ZB GaN containing 12.5% lithium and 25% zirconium (cation basis), relaxed lattice parameters and positions (zero stress), one Ga<sub>30</sub>Zr<sub>12</sub>Li<sub>6</sub>N<sub>48</sub> SQS, no configurational averaging by r²SCAN (remark: not checked against measurements) -> a-axis lattice constant 4.639 Å
Sr-Ti co-doped h-BN-like GaN (4.17% Sr, 4.17% Ti of cation sites), constrained to be planar, relaxed lattice parameters and positions (zero stress), one Ga<sub>44</sub>Sr<sub>2</sub>Ti<sub>2</sub>N<sub>48</sub> SQS, no configurational averaging by r2SCAN+rVV10 (remark: not checked against measurements) -> a-axis lattice constant 3.348 Å, c lattice parameter 4.698 Å
cation-codoped polar orthorhombic HfO<sub>2</sub> containing Ba (6.25% of cation sites) and Nb (12.5% of cation sites), relaxed lattice parameters and positions (zero stress), one Hf<sub>26</sub>Nb<sub>4</sub>Ba<sub>2</sub>O<sub>64</sub> SQS, no configurational averaging by r2SCAN+rVV10 (remark: not checked against measurements) -> a-axis lattice constant 5.271 Å, b-axis lattice constant 5.061 Å, c lattice parameter 5.070 Å
layered hexagonal polymorph of AlN (kept unbuckled) with magnesium on 6.25% of the metal sites and 2.08% of the nitrogen sites vacant for charge balance, relaxed lattice parameters and positions (zero stress), one Al<sub>45</sub>Mg<sub>3</sub>N<sub>47</sub> SQS, no configurational averaging by LDA (remark: not checked against measurements) -> a-axis lattice constant 3.301 Å, c lattice parameter 4.103 Å
ZB ZnO containing 16.7% sodium and 16.7% indium (cation basis), relaxed lattice parameters and positions (zero stress), one Zn<sub>32</sub>Na<sub>8</sub>In<sub>8</sub>O<sub>48</sub> SQS, no configurational averaging by r²SCAN (remark: not checked against measurements) -> a-axis lattice constant 4.694 Å
sodium-substituted zincblende ZnO with a cation-site dopant fraction of 4.17% balanced by vacancies at 2.08% of the oxygen positions, relaxed lattice parameters and positions (zero stress), one Zn<sub>46</sub>Na<sub>2</sub>O<sub>47</sub> SQS, no configurational averaging by r²SCAN (remark: not checked against measurements) -> a-axis lattice constant 4.575 Å
rock salt Al0.75Sc0.25N with As on 2.08% of the anion sites, relaxed lattice parameters and positions (zero stress), one Al<sub>36</sub>Sc<sub>12</sub>N<sub>47</sub>As SQS, no configurational averaging by LDA (remark: not checked against measurements) -> a-axis lattice constant 4.167 Å
rock salt AlN with Zn on 4.17% of the cation sites and Sn on 4.17% of the cation sites, stress-free, one quasi-random Al44Zn2Sn2N48 cell by PBEsol (remark: not checked against measurements) -> a-axis lattice constant 4.087 Å
Be-Hf co-doped h-BN-like AlN (8.33% Be, 8.33% Hf of cation sites), constrained to be planar, relaxed lattice parameters and positions (zero stress), one Al<sub>40</sub>Be<sub>4</sub>Hf<sub>4</sub>N<sub>48</sub> SQS, no configurational averaging by LDA (remark: not checked against measurements) -> a-axis lattice constant 3.285 Å, c lattice parameter 4.186 Å
zinc blende Al<sub>0.67</sub>Sc<sub>0.33</sub>N with As on 2.08% of the anion sites, relaxed lattice parameters and positions (zero stress), one Al<sub>32</sub>Sc<sub>16</sub>N<sub>47</sub>As SQS, no configurational averaging by r²SCAN (remark: not checked against measurements) -> a-axis lattice constant 4.562 Å
cubic (zinc blende) AlN with 2.08% cation substitution by Ti and 2.08% anion substitution by C, relaxed lattice parameters and positions (zero stress), one Al<sub>47</sub>TiCN<sub>47</sub> SQS, no configurational averaging by r²SCAN (remark: not checked against measurements) -> a-axis lattice constant 4.379 Å
polar orthorhombic (Pca21) ZrO<sub>2</sub> with Al on 6.25% of the cation sites and Cl on 3.12% of the anion sites, relaxed lattice parameters and positions (zero stress), one Zr<sub>30</sub>Al<sub>2</sub>O<sub>62</sub>Cl<sub>2</sub> SQS, no configurational averaging by HSE06 (remark: not checked against measurements) -> a-axis lattice constant 5.342 Å, b-axis lattice constant 5.060 Å, c lattice parameter 5.100 Å
rock salt ZnO with Mn on 16.7% of the cation sites, stress-free, one quasi-random Zn40Mn8O48 cell by PBEsol (remark: not checked against measurements) -> a-axis lattice constant 4.289 Å
perovskite-phase BaZrO<sub>3</sub> with 2 niobium substituted for zirconium and 1 barium vacancy for every 8 formula units, zero-stress geometry in R-3m, lowest-energy atomic arrangement found, axes chosen so that a<sub>pc</sub> ≤ b<sub>pc</sub> ≤ c<sub>pc</sub> by PBEsol (remark: not checked against measurements) -> a-axis lattice constant 4.137 Å, b-axis length 4.137 Å, unit cell parameter c 4.137 Å, cell volume per formula unit 70.83 Å³, ⟨B–X–B⟩ angle (B = octahedral cation, X = bridging anion) 174.8 °, largest departure of a unit-cell angle from 90° 0.2 °
ZB AlN containing 4.17% boron and 4.17% lanthanum (cation basis), relaxed lattice parameters and positions (zero stress), one Al<sub>44</sub>B<sub>2</sub>La<sub>2</sub>N<sub>48</sub> SQS, no configurational averaging by PBEsol (remark: not checked against measurements) -> a-axis lattice constant 4.394 Å
perovskite SrHfO<sub>3</sub> supercell of 8 formula units with 1 Sr replaced by La and another 1 by Li, lowest in energy of the configurations tested, no applied stress, space group Pm, referred to pseudocubic axes a ≤ b ≤ c by LDA (remark: not checked against measurements) -> a-axis lattice constant 4.019 Å, b-axis length 4.024 Å, unit cell parameter c 4.027 Å, cell volume per formula unit 65.11 Å³, ⟨B–X–B⟩ angle (B = octahedral cation, X = bridging anion) 153.4 °, largest departure of a unit-cell angle from 90° 0.8 °
layered hexagonal phase of GaN with an indium cation fraction of 8.33%, constrained to stay flat, film constrained in plane to the (0001) net of the wurtzite phase, equibiaxial strain +3%, alloy modeled by one Ga<sub>44</sub>In<sub>4</sub>N<sub>48</sub> SQS by LDA (remark: not checked against measurements) -> a-axis lattice constant 3.277 Å, c lattice parameter 4.788 Å
rock salt Al0.67Sc0.33N with Hf on 8.33% of the cation sites and C on 8.33% of the anion sites, stress-free, one quasi-random Al28Sc16Hf4C4N44 cell by r²SCAN (remark: not checked against measurements) -> a-axis lattice constant 4.288 Å
(Sr, Ti)-codoped AlN in the rocksalt structure (4.17% and 4.17% of cation sites, respectively), relaxed lattice parameters and positions (zero stress), one Al<sub>44</sub>Sr<sub>2</sub>Ti<sub>2</sub>N<sub>48</sub> SQS, no configurational averaging by LDA (remark: not checked against measurements) -> a-axis lattice constant 4.083 Å
SrTiO<sub>3</sub>–SrZrO<sub>3</sub> perovskite superlattice with (110) orientation, period of 1 + 3 cation layers, stress-free P21 structure, a ≤ b in pseudocubic notation by LDA (remark: not checked against measurements) -> a-axis lattice constant 4.003 Å, b-axis length 4.003 Å, unit cell parameter c 4.033 Å, cell volume per formula unit 64.63 Å³, ⟨B–X–B⟩ angle (B = octahedral cation, X = bridging anion) 156.8 °, largest departure of a unit-cell angle from 90° 0.3 °
polar orthorhombic ZrO<sub>2</sub> (space group 29) with cation-site Sc at 12.5% and compensating O vacancies on 3.12% of the O sublattice, (001) growth plane, +2% biaxial strain, disorder represented by a single quasi-random Zr<sub>28</sub>Sc<sub>4</sub>O<sub>62</sub> supercell by LDA (remark: not checked against measurements; the polar phase is strongly distorted) -> a-axis lattice constant 5.251 Å, b-axis lattice constant 5.125 Å, c lattice parameter 4.992 Å
ZB Al<sub>0.67</sub>Sc<sub>0.33</sub>N containing 8.33% zinc and 8.33% silicon (cation basis), relaxed lattice parameters and positions (zero stress), one Al<sub>24</sub>Sc<sub>16</sub>Si<sub>4</sub>Zn<sub>4</sub>N<sub>48</sub> SQS, no configurational averaging by r2SCAN+rVV10 (remark: not checked against measurements) -> a-axis lattice constant 4.528 Å
wurtzite ZnO doped with Na on 8.33% of cation sites and charge-compensated by vacancies on 4.17% of the O sites, relaxed lattice parameters and positions (zero stress), one Zn<sub>44</sub>Na<sub>4</sub>O<sub>46</sub> SQS, no configurational averaging by HSE06 (remark: not checked against measurements) -> a-axis lattice constant 3.284 Å, c lattice parameter 5.267 Å
wurtzite ZnO co-doped with Na (25% of cation sites) and B (25% of cation sites), relaxed lattice parameters and positions (zero stress), one Zn<sub>24</sub>Na<sub>12</sub>B<sub>12</sub>O<sub>48</sub> SQS, no configurational averaging by LDA (remark: not checked against measurements) -> a-axis lattice constant 3.139 Å, c lattice parameter 5.080 Å
B3-type Zn<sub>0.67</sub>Mg<sub>0.33</sub>O:La with cation-site occupancies of 8.33% La and 4.17% compensating vacancies, relaxed lattice parameters and positions (zero stress), one Zn<sub>26</sub>Mg<sub>16</sub>La<sub>4</sub>O<sub>48</sub> SQS, no configurational averaging by PBEsol (remark: not checked against measurements) -> a-axis lattice constant 4.613 Å
Mg-Ti co-doped h-BN-like GaN (16.7% Mg, 16.7% Ti of cation sites), constrained to be planar, film constrained in plane to the (0001) net of the wurtzite phase, equibiaxial strain +2%, alloy modeled by one Ga<sub>32</sub>Mg<sub>8</sub>Ti<sub>8</sub>N<sub>48</sub> SQS by r²SCAN (remark: not checked against measurements) -> a-axis lattice constant 3.300 Å, c lattice parameter 4.685 Å
zinc blende Al0.67Sc0.33N with Zn on 8.33% of the cation sites and Ti on 8.33% of the cation sites, stress-free, one quasi-random Al24Sc16Ti4Zn4N48 cell by PBEsol (remark: not checked against measurements) -> a-axis lattice constant 4.564 Å
AlN in the flat-layer P6_3/mmc-type hexagonal structure (planarity imposed), cation sites 6.25% occupied by Hf and 2.08% vacant for charge neutrality, film constrained in plane to the (0001) net of the wurtzite phase, equibiaxial strain 0%, alloy modeled by one Al<sub>44</sub>Hf<sub>3</sub>N<sub>48</sub> SQS by PBEsol (remark: not checked against measurements) -> a-axis lattice constant 3.147 Å, c lattice parameter 4.479 Å
layered hexagonal (held flat) Al<sub>0.75</sub>Sc<sub>0.25</sub>N with O on 6.25% of anion sites and compensating vacancies on 2.08% of cation sites, film constrained in plane to the (0001) net of the wurtzite phase, equibiaxial strain -3%, alloy modeled by one Al<sub>35</sub>Sc<sub>12</sub>N<sub>45</sub>O<sub>3</sub> SQS by PBEsol (remark: not checked against measurements) -> a-axis lattice constant 3.131 Å, c lattice parameter 4.623 Å
rutile TiO2 with 2 In for Ti and 1 O vacancy in 16 formula units, lowest arrangement found, stress-free, space group P1, the ideal rutile cell's axes a ≤ b by LDA (remark: not checked against measurements; the rutile cell can't hold a distortion that may lower it) -> a-axis lattice constant 4.583 Å, b-axis length 4.599 Å, unit cell parameter c 2.980 Å, cell volume per formula unit 31.38 Å³, largest departure of a unit-cell angle from 90° 1.6 °
cubic InAs [F-43m, cubic], under a sustained equitriaxial tensile stress of 2 GPa by r²SCAN -> cell parameter a 6.188 Å [observed: InAs (cubic, F-43m) at ambient pressure: a = 6.059 Å (300 K)]
Mg-Si co-doped h-BN-like GaN (8.33% Mg, 8.33% Si of cation sites), constrained to be planar, film constrained in plane to the (0001) net of the wurtzite phase, equibiaxial strain +2%, alloy modeled by one Ga<sub>40</sub>Mg<sub>4</sub>Si<sub>4</sub>N<sub>48</sub> SQS by PBEsol (remark: not checked against measurements) -> a-axis lattice constant 3.239 Å, c lattice parameter 4.787 Å